First-principles data

We ran HSE on tetragonal NaGaThCl₆ [P4₂nm] and found that its theoretical least direct gap is 4.65 eV, its theoretical band gap with spin-orbit coupling is 4.62 eV and its theoretical least direct gap with spin-orbit coupling is 4.62 eV. When Ba2LaCu2CoO7 [Pmmm] is calculated with HSE, the theoretical least direct gap is 1.73 eV. We ran HSE on orthorhombic Fr₂MgSe₂ [Ibam] and found that its theoretical least direct gap is 3.12 eV, its theoretical band gap with spin-orbit coupling is 2.77 eV and its theoretical least direct gap with spin-orbit coupling is 3.05 eV. We ran r2SCAN+rVV10 on monoclinic KAg₂PSe₃S [Cm] and found that its theoretical least direct gap is 1.23 eV. We ran HSE on triclinic FeBr₃ [P1] and found that its theoretical least direct gap is 2.65 eV. When Cs2ZrCl8 [C2/m] is calculated with r2SCAN+rVV10, the theoretical least direct gap is 3.10 eV. When C6H14N8O4S2 [C2/c] is calculated with HSE, the theoretical least direct gap is 4.62 eV and the theoretical band gap with spin-orbit coupling is 4.57 eV. We ran HSE on C4H2N3S2 [P-1] and found that its theoretical least direct gap is 0.99 eV and its theoretical band gap with spin-orbit coupling is 0.92 eV. We ran HSE on monoclinic CuZnGe₂O₆ [C2/c] and found that its theoretical least direct gap is 3.75 eV. When monoclinic NdHoCl₃ [C2/m] is calculated with HSE (remark: 4f levels left out), the theoretical least direct gap is 1.22 eV. When rhombohedral Ba₄CeS₆ [R3̄c] is calculated with HSE, the theoretical least direct gap is 2.58 eV and the theoretical band gap with spin-orbit coupling is 2.46 eV. We ran HSE on KCu2H3Se2O10 [C2/m] and found that its theoretical least direct gap is 3.93 eV. When orthorhombic NaHgAs [Fddd] is calculated with HSE, the theoretical least direct gap is 1.84 eV, the theoretical band gap with spin-orbit coupling is 1.35 eV and the theoretical least direct gap with spin-orbit coupling is 1.83 eV. When triclinic AgTcCl₅ [P1̄] is calculated with HSE, the theoretical least direct gap is 1.96 eV. We ran HSE on orthorhombic CH₅NTeZn [Pbca] and found that its theoretical least direct gap is 3.88 eV, its theoretical band gap with spin-orbit coupling is 3.65 eV and its theoretical least direct gap with spin-orbit coupling is 3.65 eV. When monoclinic Zr₂(PO₄)₂(SeO₄) [Cc] is calculated with HSE, the theoretical least direct gap is 5.43 eV and the theoretical band gap with spin-orbit coupling is 5.43 eV. When rhombohedral NaCu₂SbCl₆ [R3̄] is calculated with HSE, the theoretical least direct gap is 3.51 eV, the theoretical band gap with spin-orbit coupling is 3.11 eV and the theoretical least direct gap with spin-orbit coupling is 3.32 eV. When monoclinic C₄H₁₄Cl₄N₂Sn [P2₁/c] is calculated with HSE, the theoretical least direct gap is 5.09 eV, the theoretical band gap with spin-orbit coupling is 5.05 eV and the theoretical least direct gap with spin-orbit coupling is 5.09 eV. When trigonal AcRuTlH₆ [P3m1] is calculated with HSE, the theoretical least direct gap is 2.59 eV, the theoretical band gap with spin-orbit coupling is 2.47 eV and the theoretical least direct gap with spin-orbit coupling is 2.47 eV. We ran r2SCAN+rVV10 on trigonal KTmGeCl₆ [P312] (remark: 4f levels left out) and found that its theoretical least direct gap is 4.37 eV. We ran HSE on triclinic C₁₀H₁₆N₁₀OS₂ [P1̄] and found that its theoretical least direct gap is 3.21 eV and its theoretical band gap with spin-orbit coupling is 3.15 eV. When cubic LiNbRuSn [F4̄3m] is calculated with HSE, the theoretical least direct gap is 1.74 eV, the theoretical band gap with spin-orbit coupling is 0.99 eV and the theoretical least direct gap with spin-orbit coupling is 1.62 eV. When rhombohedral AlVF₆ [R3̄] is calculated with HSE, the theoretical least direct gap is 3.79 eV. We ran HSE on monoclinic LiAgPuS₃ [P2₁/m] and found that its theoretical least direct gap is 1.25 eV. We ran r²SCAN on tetragonal Mg₄As₂O [I4/mmm] and found that its theoretical least direct gap is 2.09 eV. We ran r2SCAN+U+rVV10 on trigonal CsAgMnCl₆ [P312] and found that its theoretical least direct gap is 0.14 eV. When half-Heusler YAuSn is calculated with HSE, the theoretical least direct gap is 1.45 eV and the theoretical band gap with spin-orbit coupling is 0.00 eV. We ran HSE on Sr2HgSbP [Cmc21] and found that its theoretical least direct gap is 0.51 eV, its theoretical band gap with spin-orbit coupling is 0.46 eV and its theoretical least direct gap with spin-orbit coupling is 0.46 eV. When tetragonal InGa₂I₃ [I4/mmm] is calculated with r2SCAN+rVV10, the theoretical least direct gap is 1.10 eV and the theoretical band gap with spin-orbit coupling is 1.07 eV. We ran HSE on NaZnGaBr4 [P21/m] and found that its theoretical least direct gap is 4.21 eV and its theoretical band gap with spin-orbit coupling is 3.96 eV. We ran HSE on monoclinic NaCo₂F₆ [C2/m] and found that its theoretical least direct gap is 0.46 eV. We ran HSE on rhombohedral RbAgPb₂Br₆ [R3] and found that its theoretical least direct gap is 3.46 eV, its theoretical band gap with spin-orbit coupling is 2.32 eV and its theoretical least direct gap with spin-orbit coupling is 2.38 eV.